First-principles data

Crystal & System & Theory & Remark & ν̃_harm [cm-1] \\
\hline
Q³ α-cristobalite SiO$_2$(101) surface (4.9 SiOH nm⁻²) & loss peak (mostly the antisymmetric deformation of CH3 bonded to Si) in the infrared difference spectrum (after less before, reacting groups only, field normal to the surface, 20 cm-1 line width) of the step O-SiMe3* + ZrCl4 → O-ZrCl3* + SiMe3Cl (earlier: SiMe3(NMe2) binds at O-H and loses NMe2 as HNMe2), cell area 1.6 nm² & r2SCAN+rVV10 & such values missed their lab check in r2SCAN+rVV10; the product may have lower forms & 1464 \\